Simulation summary

Calculations on interstitial N in α-Al2O3 (R-3c) (charge +3, no free-carrier scattering, 1e20 defects/cm³) with HSE06 (partly with r2SCAN force constants) + T-matrix and Boltzmann transport (remark: the same calculation in r2SCAN missed its lab check on dopants that give free carriers; the defect's scattering is probably a little low) yield a κL (⊥ c, 300 K) of 26.2 W/m·K and a lattice thermal conductivity along the c axis at 300 K of 27.9 W/m·K.
With r2SCAN + T-matrix and Boltzmann transport, we obtain for a Cu-on-B substitution in BN (F4̄3m, cubic) (charge state -1, 1 unpaired electron, free-carrier scattering neglected) (remark: this method missed its lab check on dopants that give free carriers; the defect's scattering is probably a little low; leaves out scattering by the defect's spin or reorientation; rough, as its electronic state depends on the k-points; the force constants are rough) a phonon thermal conductivity at 300 K and a defect density of 1 × 10¹⁷ cm⁻³ of 809 W/m·K, a lattice thermal conductivity (LTC) with 1 × 10^18 defects/cm^3 at T = 300 K of 773 W/m·K, a lattice thermal conductivity at 300 K for a defect concentration of 1 × 10¹⁹ cm⁻³ of 600 W/m·K and a lattice thermal conductivity κL (300 K, 1e20 defects/cm³) of 269 W/m·K.
Calculations on C_O in rutile GeO₂ (P4₂/mnm) (charge state -1, 1 unpaired electron, free-carrier scattering neglected, defect concentration 1×10²⁰ cm⁻³, directionally averaged) with HSE06 (partly with r2SCAN force constants) + T-matrix and Boltzmann transport (remark: the same calculation in r2SCAN missed its lab check on dopants that give free carriers; the defect's scattering is probably a little low; leaves out scattering by the defect's spin or reorientation) yield a κL (300 K, defect IFC perturbation only) of 48.2 W/m·K.
Calculations on B on Ga's site in ZnInGaO4 (R3m) (ordered model, neutral, 1e20 defects/cm³) with r2SCAN + T-matrix and Boltzmann transport (remark: this method missed its lab check; the real, disordered material conducts heat much less well) yield a lattice thermal conductivity along the c axis at 300 K of 15.5 W/m·K.
With PBEsol (partly with r2SCAN force constants) + T-matrix and Boltzmann transport, we obtain for Taᵢ in hexagonal GaN (defects of charge +3, no scattering by free electrons or holes, mean over crystal directions) (remark: the same calculation in r2SCAN missed its lab check on dopants that give free carriers; the defect's scattering is probably a little low; rough, as it's largely extrapolated to long waves; rough, as a distortion around the defect is nearly unstable) a phonon thermal conductivity at 300 K and a defect density of 1 × 10²¹ cm⁻³ of 9.30 W/m·K.
With r2SCAN + T-matrix and Boltzmann transport, we obtain for Se_O in monoclinic HfO₂ (P2₁/c) (O site with CN = 3, charge 0, relaxed off-site Se, directional avg.) (remark: this method missed its lab check; the host's anharmonic force constants fit less well than usual) a phonon thermal conductivity at 300 K and a defect density of 1 × 10¹⁷ cm⁻³ of 13.0 W/m·K, a lattice thermal conductivity (LTC) with 1 × 10^18 defects/cm^3 at T = 300 K of 13.0 W/m·K, a lattice thermal conductivity at 300 K for a defect concentration of 1 × 10¹⁹ cm⁻³ of 12.6 W/m·K, a lattice thermal conductivity κL (300 K, 1e20 defects/cm³) of 10.4 W/m·K and a phonon thermal conductivity at 300 K and a defect density of 1 × 10²¹ cm⁻³ of 5.49 W/m·K.
Calculations on Mg on Sn's site in rutile SnO2 (P42/mnm) (charge -1, 1 unpaired electron, no free-carrier scattering, averaged over directions) with r2SCAN + T-matrix and Boltzmann transport (remark: this method missed its lab check on dopants that give free carriers; the defect's scattering is probably a little low; leaves out scattering by the defect's spin or reorientation; the change in the bonds probably reaches beyond the atoms calculated; sensitive to a small gap between the defect's levels) yield a phonon thermal conductivity at 300 K and a defect density of 1 × 10¹⁷ cm⁻³ of 47.1 W/m·K, a lattice thermal conductivity (LTC) with 1 × 10^18 defects/cm^3 at T = 300 K of 46.9 W/m·K, a lattice thermal conductivity at 300 K for a defect concentration of 1 × 10¹⁹ cm⁻³ of 44.6 W/m·K, a lattice thermal conductivity κL (300 K, 1e20 defects/cm³) of 32.5 W/m·K and a phonon thermal conductivity at 300 K and a defect density of 1 × 10²¹ cm⁻³ of 14.1 W/m·K.
With HSE06 (partly with r2SCAN force constants) + T-matrix and Boltzmann transport, we obtain for K_Si in 4H-SiC (1×10²⁰ defects per cm³ on Si k sites of the 4H polytype, +1 charge state, 2 unpaired electrons each, excluding scattering by free carriers, orientationally averaged) (remark: the same calculation in r2SCAN missed its lab check on dopants that give free carriers; the defect's scattering is probably a little low; leaves out scattering by the defect's spin or reorientation; from a small supercell, whose images affect the defect strongly) a κL (300 K, defect IFC perturbation only) of 175 W/m·K.
Calculations on Cr on Ga's site in zinc-blende GaP (F-43m) (charge -1, 4 unpaired electrons, no free-carrier scattering, 1e20 defects/cm³) with HSE06 (partly with r2SCAN force constants) + T-matrix and Boltzmann transport (remark: the same calculation in r2SCAN missed its lab check on dopants that give free carriers; the defect's scattering is probably a little low; leaves out scattering by the defect's spin or reorientation; rough, as its electronic state depends on the k-points) yield a κL (300 K, defect IFC perturbation only) of 29.6 W/m·K.
With r2SCAN + T-matrix and Boltzmann transport, we obtain for Na_Ga in monoclinic Ga₂O₃ (octahedral Ga position, charge q = 0, defect density 1e20 cm⁻³, isotropic average) (remark: this method missed its lab check; rough, as an atom is too loosely held to be harmonic) a lattice thermal conductivity κL at 300 K in the mass-only approximation for defect scattering of 18.1 W/m·K and a κL (300 K, defect IFC perturbation only) of 10.5 W/m·K.
With r2SCAN + T-matrix and Boltzmann transport, we obtain for Crᵢ in zinc-blende GaAs (1 × 10^20 defects per cm^3, each with charge +1 and 5 unpaired electrons, no phonon scattering by free carriers) (remark: this method missed its lab check on dopants that give free carriers; the defect's scattering is probably a little low; leaves out scattering by the defect's spin or reorientation) a κph at 300 K for a 20 nm phonon-boundary scattering length of 5.48 W/m·K, a κph at 300 K for a 100 nm phonon-boundary scattering length of 10.4 W/m·K and a κph at 300 K for a 1000 nm phonon-boundary scattering length of 17.5 W/m·K.
Calculations on Zn_In in bixbyite In₂O₃ (In site of C2 symmetry, q = +3, 2 unpaired e⁻, no free-carrier scattering, nd = 1×10²⁰ cm⁻³) with r2SCAN + T-matrix and Boltzmann transport (remark: this method missed its lab check on dopants that give free carriers; leaves out scattering by the defect's spin or reorientation; rough, as an atom is too loosely held to be harmonic; sensitive to a small gap between the defect's levels) yield a lattice thermal conductivity κL at 300 K in the mass-only approximation for defect scattering of 13.2 W/m·K.